Calculated properties

Q: What does DFT (r2SCAN) give for C1 Pb1 Zr2 in P63/mmc?
A: The principal component of the electric field gradient at the carbon site is 0.12 ×10²¹ V/m² and the EFG asymmetry parameter η at the C site is 0.00.

Q: What does r2SCAN+rVV10 give for Sc1 Te3 U1 in Cmcm?
A: The principal component of the electric field gradient at the scandium site is -1.28 ×10²¹ V/m², the EFG asymmetry parameter η at the Sc site is 0.09, the unsigned quadrupole coupling constant (QCC) of Sc is 6.84 MHz and the highest zero-field quadrupole resonance frequency of the Sc nuclei is 1.46 MHz.

Task: estimate the r2SCAN+rVV10 result for As5 La6 Sb1 in C2/m.
Answer: principal component of the electric field gradient at the antimony site 0.19 ×10²¹ V/m², EFG asymmetry parameter η at the Sb site 0.59, unsigned quadrupole coupling constant (QCC) of Sb 2.54 MHz and highest zero-field quadrupole resonance frequency of the Sb nuclei 0.718 MHz

Task: estimate the r2SCAN+U result for Fe1 O6 Ru1 Sr2 in Fm-3m.
Answer: principal component of the electric field gradient at the strontium site -0.20 ×10²¹ V/m², EFG asymmetry parameter η at the Sr site 0.00, unsigned quadrupole coupling constant (QCC) of Sr 1.49 MHz, highest zero-field quadrupole resonance frequency of the Sr nuclei 0.248 MHz, principal component of the electric field gradient at the iron site 0.161 ×10²¹ V/m² and EFG asymmetry parameter η at the Fe site 0.00

Task: estimate the DFT (r2SCAN) result for Ag2 Al1 Au2 in Cmc21.
Answer: principal component of the electric field gradient at the aluminum site 1.79 ×10²¹ V/m², EFG asymmetry parameter η at the Al site 0.13, unsigned quadrupole coupling constant (QCC) of Al 6.35 MHz and highest zero-field quadrupole resonance frequency of the Al nuclei 1.90 MHz

Task: estimate the r2SCAN+U result for calcium copper oxychloride (Ca2CuO2Cl2) in I4/mmm.
Answer: principal component of the electric field gradient at the calcium site 0.40 ×10²¹ V/m², EFG asymmetry parameter η at the Ca site 0.00, unsigned quadrupole coupling constant (QCC) of Ca 0.394 MHz, highest zero-field quadrupole resonance frequency of the Ca nuclei 0.084 MHz, principal component of the electric field gradient at the copper site -9.29 ×10²¹ V/m² and EFG asymmetry parameter η at the Cu site 0.00

Q: What does DFT (r2SCAN) give for Al4 Ge1 Pt1 in P4/mmm?
A: The principal component of the electric field gradient at the aluminum site is -3.34 ×10²¹ V/m², the EFG asymmetry parameter η at the Al site is 0.75, the unsigned quadrupole coupling constant (QCC) of Al is 11.8 MHz, the highest zero-field quadrupole resonance frequency of the Al nuclei is 3.26 MHz, the principal component of the electric field gradient at the germanium site is -4.44 ×10²¹ V/m² and the EFG asymmetry parameter η at the Ge site is 0.00.

Task: estimate the r2SCAN+U+rVV10 result for chromium(II) iodide (CrI2) in C2/m.
Answer: principal component of the electric field gradient at the chromium site -4.65 ×10²¹ V/m², EFG asymmetry parameter η at the Cr site 0.01, unsigned quadrupole coupling constant (QCC) of Cr 16.9 MHz, highest zero-field quadrupole resonance frequency of the Cr nuclei 8.43 MHz, principal component of the electric field gradient at the iodine site -19.1 ×10²¹ V/m² and EFG asymmetry parameter η at the I site 0.35